## CsVO₃ (cesium metavanadate) [Pbcm, orthorhombic], (130) face
DFT (r2SCAN) results
surface energy: 0.25 J/m2

## Zr₄MoGe₃ [P-31m, trigonal], (11-22) face
DFT (r2SCAN) results
surface energy: 1.95 J/m2

## Sc₂Nb₂AlC₃ [P6₃/mmc, hexagonal], (0001) face
DFT (PBEsol) results
surface energy: 1.48 J/m2

## FeNi2Pt [P4/mmm], (212) surface
DFT (r2SCAN) results
surface energy: 2.28 J/m2

## NbSiO₃N [Ima2, orthorhombic], (100) face
DFT (r2SCAN) results
surface energy: 0.96 J/m2

## LiAuGe₂Cl₆ [R-3, rhombohedral], (2-1-13) face
DFT (r2SCAN) results
remark: perhaps lowered by a distortion
surface energy: 0.07 J/m2

## monoclinic silver antimony sulfide [C2/c, monoclinic], (11-1) face
r²SCAN+rVV10 results
surface energy: 0.44 J/m2

## ThS₂ (thorium disulfide) [P4/nmm, tetragonal], (201) face, another cut
r²SCAN+rVV10 results
surface energy: 0.60 J/m2